DFT results

Calculations on a substrate-free HfO2 film with a thickness of 8 cation layers, cut parallel to the (110) plane of the polar Pca21 crystal ([001] polar axis, nitrogen replacing surface oxygen, 1 × (2 N for 3 O) per face per 36 Å²) with one-shot HSE06 on r2SCAN+rVV10 orbitals and geometries (remark: this method missed its lab check; the k-mesh can miss a band edge) yield an ionization energy from the bulk VBM averaged over both surfaces of 6.87 eV.

Calculations on a free-standing (110) film of 8 cation layers cut from polar orthorhombic (Pca21) ZrO2 (polar axis c, with 3 HF taken up on each face per 37 Å² cell) with r2SCAN+rVV10 (remark: not checked against measurements; sensitive to the arrangement of H; the k-mesh can miss a band edge) yield an ionization energy averaged over both surfaces of 7.90 eV, an electron affinity E_vac − E_C (avg. of both sides) of 3.37 eV and a calculated band-gap energy (counting any surface states) of 4.53 eV.

With one-shot HSE06 on r2SCAN+rVV10 orbitals and geometries, we obtain for a substrate-free Hf0.5Zr0.5O2 film with a thickness of 8 cation layers, cut parallel to the (111) plane of the polar Pca21 crystal (polar axis along c, alternating Hf and Zr planes, clean surfaces) (remark: not checked against measurements; the k-mesh can miss a band edge) an ionization potential of the positively poled surface of 4.84 eV, a VBM depth below the vacuum level of the negative polar face of 7.95 eV, an electron affinity χ of the positively poled surface of 2.03 eV, an EA of the negatively polarized surface of 5.14 eV and a calculated band-gap energy (counting any surface states) of 2.81 eV.